Calculated properties

pseudomorphic Co on Nb(110) by r2SCAN+rVV10 (remark: this method missed its lab check on wetting; the reference is hcp Co, though this method puts fcc lower) → energy cost per film atom of growing monolayer 1 from strain-free bulk metal (negative when wetting is favoured) 0.24 eV, formation energy per atom of monolayer 2 relative to the unstrained bulk metal 0.34 eV, formation energy per atom of monolayer 3 relative to the unstrained bulk metal 0.45 eV, surface energy change Δγ at 1 ML, with the film metal referenced to its bulk 0.51 J m⁻²
Ti(CH3C(CH2)CH3)I3* → TiI3* + CH3C(CH2)CH3* on the Al-terminated Al3Ti(110) surface by RPBE//rev-vdW-DF2 (remark: the saddle has no imaginary mode on a rigid slab) → energy barrier for the surface reaction from the adsorbed initial state 0.18 eV
InP [F-43m], H_i at the 90° P-core Shockley partial, Burgers vector 1/6⟨112⟩, line along ⟨110⟩, glide plane (111), core structure: glide set, with the double-period reconstruction, one defect per 16.7 Å of line by r2SCAN (remark: this method missed its lab check in Si; includes the potential of a charged line, which depends on the cell) → defect–dislocation binding energy at EF = EV + 0.49 eV, positive for attraction 0.69 eV, defect–dislocation binding energy at EF = EV + 1.03 eV, positive for attraction 1.77 eV
the gas-phase dissociative ionization e⁻ + Si(iPr)Cl2 → SiCl2⁺ + iPr + 2 e⁻ by CCSD(T)//ωB97X-D3(BJ) (remark: not checked against measurements) → thermodynamic threshold (T = 0 K) 11.39 eV
pristine TiN(100), reaction [C2H6N]* + Ru(C6H6)(chd) → [C2H6N]Ru(C6H6)* + chd (Ru(C6H6)(chd) = (benzene)(1,3-cyclohexadiene)ruthenium) at a full inhibitor layer of bis(dimethylamino)dimethylsilane (bound by SiMe2(NMe2)2 → SiC4H12N* + C2H6N*; 1.1 per nm²), 1.78 nm² periodic slab, gas held at 10 Pa by transition-state theory on rev-vdW-DF2//r2SCAN+rVV10 (remark: not checked against measurements; a spectator ligand has slipped on or left its metal; from a constrained structure, not a true saddle; its electronic state is in doubt; the true top may be higher; with estimated vibrations) → common logarithm of the net per-site reaction rate in s⁻¹ at 150 °C, competition from other reactions ignored -26.3, common logarithm of the net per-site reaction rate in s⁻¹ at 250 °C, competition from other reactions ignored -21.5, common logarithm of the net per-site reaction rate in s⁻¹ at 350 °C, competition from other reactions ignored -18.2
Σ3 asymmetric tilt grain boundary in face-centred cubic iridium that joins an (55-1) plane to an (117) plane about the [1-10] tilt axis by r2SCAN → nearest-neighbor Ir-Ir distance (shortest) 2.60 Å
dissociation of adsorbed Pt(CH3C(O)CHC(CH2)O) into Pt* and CH3C(O)CHC(CH2)O* on Pt(111) by harmonic transition-state theory on optB88-vdW//rev-vdW-DF2 (remark: the same calculation in rev-vdW-DF2 missed its lab check on barriers) → 200 °C forward rate constant, log10(k/s⁻¹) 3.1, 300 °C forward rate constant, log10(k/s⁻¹) 5.0, 400 °C forward rate constant, log10(k/s⁻¹) 6.3, log₁₀(k_−1/s⁻¹), reverse step, per site with θ = 1 for each reacting adsorbate, T = 300 °C 9.8
bare Ru(0001) surface, reaction [S]* + Hf(NMe2)4 → NMe2* + [S]Hf(NMe2)3* (Hf(NMe2)4 = tetrakis(dimethylamido)hafnium) at a full inhibitor layer of benzenethiol (bound by PhSH → C6H5* + S* + ½ H2; 1.9 per nm²), surface cell area 1.57 nm² by rev-vdW-DF2//r2SCAN+rVV10 (remark: not checked against measurements; from a constrained structure, not a true saddle) → energy of the transition state with respect to the separated reactants 0.97 eV, surface reaction barrier starting from the adsorbed state 1.72 eV
Si DB with Si_2O backbonding near the interface of Hf0.5Zr0.5O2/SiO2/Si(001), 0.6 Å inside the Si from interface 1, where its top (001) surface meets SiO2 by HSE06 (remark: one site in one model) → total spin moment in charge state +1 0.00 Bohr magnetons, nearest-neighbor distance of the Si atom, to O, charge state +1 1.606 Å, IAO charge on the silicon atom (q = +1) 0.85 e
rutile SnO2, Cd dopant on a Sn site (Cd_Sn) by DD-RSH-CAM (remark: a further charge may be stable) → most positive thermodynamically stable charge state 0.00 e, lowest charge state that is stable -2 e
amorphous InGaZnO4 (cooled at 3 K/ps), Ga atom (with a share of the trapped electrons; neighbours O at 1.90, 1.91 and 1.95 Å; nearest metal In at 2.73 Å; 2.55 Å from the defect) at an O vacancy holding one H (charge -1; as H on metal; the missing O was bonded to 3 Ga; nearest metals Ga at 1.9 Å, Ga at 2.4 Å, Ga at 2.5 Å, Ga at 2.7 Å and Zn at 3.4 Å) by LAK ΔSCF on r2SCAN geometries (remark: not checked against measurements; a learned potential made the glass; it may ionize in a larger cell; metals trap two of the electrons, and in HSE06 such forms are almost never as stable as charge +1; without the cell's charged background, about 0.2 eV higher per unit of positive charge) → Ga 2p core-level binding energy shift relative to the Ga average in the defect-free film -0.80 eV
Al self-diffusion along the coincidence interface of Al(111) with N-terminated TiN(111), 13:12 coincidence cell, rotation angle 16.1°, TiN strained by -1.7% and -1.7% by RPBE (remark: the same calculation in r2SCAN missed its lab check; an idealized interface; may depend on the cell's width; the clean interface may be only metastable) → Em^SIA along [-101] for Al 0.14 eV, Em^SIA along [1-21] for Al 0.14 eV